Formula & Case & Functional & Remark & O 1s XPS binding energy shift (initial-state approximation) referenced to the mean of all O sites in the defect-free film [eV] & Defect-induced initial-state shift in the O 1s binding energy of the same atom [eV] \\
\hline
low-density amorphous InGaZnO$_4$ (4.75 g/cm³) & O atom (bonded to 2 In and 1 Ga; 3.67 Å from the defect) at an O vacancy (charge 0; the missing O was bonded to 2 In and 1 Zn; nearest metals In at 1.8 Å, Zn at 2.2 Å, In at 2.5 Å, Ga at 3.3 Å and In at 3.6 Å) & r²SCAN & not checked against measurements; a learned potential made the glass; includes a lasting rearrangement of the glass; with the core hole its sign may differ & 0.11 & 0.12 \\